DFT results

Q: What does HSE06 give for a substitutional Ta impurity at the Hf site neighboring a substitutional Y impurity at the Zr site in HfZrO4 (HZO) in Pc (polar orthorhombic phase, Hf and Zr in alternate (001) planes, charge -1, spin 1/2, about C1 symmetry, nucleus: Zr with 7 O at 2.05 to 2.25 Å, 3.46 Å from the atom with the most spin) (remark: hardly checked against measurements for such a metal; the isotropic part is numerically unsure by about 3 MHz; the isotropic part lacks core polarization)?
A: The ⁹¹Zr isotropic hyperfine coupling constant is -9.09 MHz.

Task: estimate the DD-PBE0 on HSE06 geometries result for a substitutional Y impurity at the Zr site neighboring a H interstitial defect in zircon-type ZrSiO4 (charge -1, spin 1/2, about C1 symmetry, nucleus: Zr with 8 O at 2.16 to 2.35 Å and 1 H at 2.55 Å, with the most spin) (remark: hardly checked against measurements for such a metal; this charge is never the stable one; much of the isotropic part may be the PAW potential's error; the isotropic part is numerically unsure by about 3 MHz; the orbital term is left out, and may be large; the isotropic part lacks core polarization).
Answer: ⁹¹Zr isotropic hyperfine coupling constant 179 MHz